Simulation summary

When monoclinic GeSc4Te3 (space group No. 12) (spin-orbit: if heavy) is calculated with the Boltzmann equation for a metal (on r2SCAN's electron-phonon coupling, with PBEsol's spin-orbit correction), the phonon-limited resistivity at 300 K in r2SCAN, with any correction for spin-orbit coupling is 36.57 μΩ cm, the phonon-limited resistivity at 300 K along the best direction in r2SCAN, with any correction for spin-orbit coupling is 31.73 μΩ cm, the ratio of the highest to the lowest resistivity by direction in r2SCAN, with any correction for spin-orbit coupling is 1.35, the mean free path of electrons at 300 K in r2SCAN, with any correction for spin-orbit coupling is 6.1 nm, the Drude lifetime of the electrons at 300 K in r2SCAN, with any correction for spin-orbit coupling is 13.5 fs and the resistivity at 300 K of a square wire 8 nm wide in r2SCAN, with any correction for spin-orbit coupling is 56.4 μΩ cm.

We ran HSE on monoclinic Cu2Ga2Se3Te (space group No. 5) and found that its computed least direct gap is 1.31 eV, its computed band gap with spin-orbit coupling is 1.21 eV, its density is 5.58 g/cm³ and its energy above competing phases is 14 meV/atom.

When trigonal Bi2S5Sr2 (space group No. 164) is calculated with r2SCAN+rVV10, the density is 5.22 g/cm³, the energy above competing phases is 57 meV/atom and the cohesive energy is 4.02 eV/atom.

When monoclinic ClH2LuO2 (space group No. 11) is calculated with HSE, the computed band gap is 6.36 eV.